Simulation summary

According to PET-OMAD-S (machine-learned potential), ZrMoN2 (space group P-3m1) has an enthalpy of formation of -1.02 eV per atom.
According to PW91, wurtzite silicon carbide (initially wurtzite) (remark: doubtful: it includes the strain energy of another functional's geometry) has an enthalpy of formation of -0.28 eV per atom. When SiC (phase not stated) is measured, the formation enthalpy is -66.2 kJ/mol, or -0.343 eV/atom (298 K).
At the LAK level, PtPd2CoSi4 (space group Pm, monoclinic) (remark: doubtful: it includes the strain energy of another functional's geometry) shows an enthalpy of formation of -0.35 eV per atom.
At the MACE-MPA-0 (machine-learned potential) level, TaWTiN3 (space group P-62m, hexagonal) shows an enthalpy of formation of -0.90 eV per atom.